DFT results

3C-SiC (space group F-43m), -2.4% uniaxial strain along [110] by GGA-PBE → electron effective mass m* 0.29 m0; vs experimental value: unstrained SiC (zincblende, F-43m): electron mass 0.31 m_e
CaF2 (space group Fm-3m), +2% biaxial strain in the (111) plane, other dimensions held by DFT-LDA → electron effective mass m* 0.55 m0
tetragonal MgCd2Se3 (space group I-4m2) by DFT-LDA → electron effective mass m* 0.10 m0
3R-CuLaO2 by vdW-DF-cx → electron effective mass m* 0.74 m0
wurtzite AlN (space group P63mc), -0.5% biaxial strain in the (10-10) plane by PBE+D3(BJ) → electron effective mass m* 0.32 m0
cubic CdTe, 1 GPa by GGA-PBEsol → electron effective mass m* 0.06 m0; vs experimental value: CdTe (zincblende, F-43m) at ambient pressure: electron mass 0.11 m_e (300 K)
zinc-blende GaP (space group F-43m) by SCAN → electron effective mass m* 0.32 m0; vs experimental value: electron mass 0.35 m_e (298 K)
rhombohedral ZnGeN2 (space group R-3m) by PBEsol+D3 → electron effective mass m* 0.41 m0
cubic Mg3PbSe4 (space group P-43m), in the Mg3HgSe4 lattice by mBJ → electron effective mass m* 0.68 m0
antifluorite Rb2S (space group Fm-3m), -1.6% biaxial strain in the (001) plane by GGA-PBE → electron effective mass m* 0.34 m0
ceria (CeO2) (space group Fm-3m), ε_[111] = -1%, uniaxial by LAK (remark: doubtful) → electron effective mass m* 3.52 m0
NaI (space group Fm-3m), at 0.5 GPa by GGA-PBEsol → electron effective mass m* 0.25 m0
orthorhombic BaI2 (space group Pnma) by SCAN → electron effective mass m* 0.55 m0
rhombohedral NaSbN2 (space group R-3m) by DFT-LDA → electron effective mass m* 0.18 m0
trigonal ScAgSe2 (space group P-3m1) by GLLB-SC → electron effective mass m* 0.65 m0
tetragonal Li2CN2 (space group I4/mmm) by PW91 → electron effective mass m* 0.76 m0
CdCl2-type CdBr2 by r2SCAN+D3(BJ) → electron effective mass m* 0.29 m0
trigonal BeH2 (space group P3121) by DFT-LDA → electron effective mass m* 0.94 m0
Al2GaN3 (space group I4/mmm) by GGA-PBEsol → electron effective mass m* 0.45 m0
trigonal Al3AsSb2 (space group P3m1), ε_[0001] = +3%, uniaxial by LAK → electron effective mass m* 0.12 m0
tetragonal GaYN2 (space group P-4m2) by LAK → electron effective mass m* 0.24 m0
tetragonal CdZnS2 (space group P-4m2) by GGA-PBE → electron effective mass m* 0.14 m0
SrMg2N2 (space group P-3m1), +1.6% biaxial strain in the (0001) plane by r²SCAN → electron effective mass m* 0.22 m0
cubic BAs (space group F-43m), +2.4% biaxial strain in the (111) plane by GGA-PBE → electron effective mass m* 0.31 m0
zinc-blende ZnSe, 1 GPa by mBJ → electron effective mass m* 0.19 m0; vs experimental value: ZnSe (F-43m) at ambient pressure: electron mass 0.134 m_e
cubic LiI (space group Fm-3m), (001)-plane biaxial strain: +0.75% by mBJ (remark: doubtful) → electron effective mass m* 0.60 m0
rock-salt CaS (space group Fm-3m), (001)-plane biaxial strain: -1.5% by GGA-PBEsol (remark: doubtful) → electron effective mass m* 0.39 m0
rhombohedral KYTe2 (space group R-3m) by GGA-PBEsol → electron effective mass m* 0.44 m0
cubic NaLi3I4 (space group Pm-3m) by GGA-PBEsol → electron effective mass m* 0.29 m0
3R-CuAlO2 by GGA-PBEsol → electron effective mass m* 0.68 m0
wurtzite ZnO, (0001)-plane biaxial strain: +3.6% by DFT-LDA → electron effective mass m* 0.14 m0; vs experimental value: unstrained ZnO (wurtzite, P63mc): electron mass 0.28 m_e (isotropic)
xenotime-type LuAsO4, in the LuVO4 lattice by r²SCAN → electron effective mass m* 0.42 m0